Simulation summary

PBEsol run on K2NiF4-type Ca2GeO4, external pressure of 15 GPa finished: calculated E_g = 4.15 eV
PBEsol run on indium gallium aluminum oxide (In2GaAlO6) (space group P-6m2) finished: Voigt–Reuss–Hill shear modulus = 83.22 GPa, E_Hill = 218.1 GPa, single-crystal elastic constant C11 = 289.1 GPa, single-crystal elastic constant C12 = 152.5 GPa, single-crystal elastic constant C13 = 136.0 GPa